r2SCAN meta-GGA gives an interstitial Cl atom (Cl<sub>i</sub>) in cubic Au (Fm-3m) (most stable site, Cl next to 4 Au) a vibrational energy ħω of Cl in the fixed host (lowest of three modes) of 33 meV, a vibrational energy ħω of Cl in the fixed host (middle of three modes) of 33 meV and a vibrational energy ħω of Cl in the fixed host (highest of three modes) of 33 meV. r2SCAN meta-GGA predicts that Cl migration by the interstitial mechanism in CoSi (P213) (at the highest saddle for diffusion in three dimensions, Cl next to 2 Co and 3 Si, host Co displaced off the lattice sites) has a vibrational energy ħω of Cl in the fixed host (lowest of three modes) of 44 meV, a vibrational energy ħω of Cl in the fixed host (middle of three modes) of 50 meV and a vibrational energy ħω of Cl in the fixed host (highest of three modes) of 57 meV.